First-principles data

Task: estimate the r2SCAN+rVV10 result for a surface O atom (bonded to Zn, and to C of the adsorbate; accepting an H bond from O; 0.6 Å above the adsorbate-free surface's top heavy atom) beside intact adsorbed acetylacetone (enol) on (0001) face of wurtzite-structure ZnO after hydroxylation, carrying 5.6 OH bridges per nm² (coverage = 0.92/nm2) (remark: the slab has an unscreened polarization field; at best metastable, as a reacted form is lower; a bond of the surface opens).
Answer: bond length O-Zn 1.97 Å, bond length O-C (to the adsorbate) 1.36 Å and hydrogen-bond length from H to its acceptor (accepted from O) 1.53 Å